Computed values

Q: What does r²SCAN give for AlMnPdRu (F-43m, #216)?
A: The partial DOS of Mn 3d states at EF per eV and Mn atom is 0.35, the partial DOS of Ru 4d states at EF per eV and Ru atom is 1.17, the partial DOS of Pd 4d states at EF per eV and Pd atom is 0.32 and the partial DOS of Al 3p states at EF per eV and Al atom is 0.15.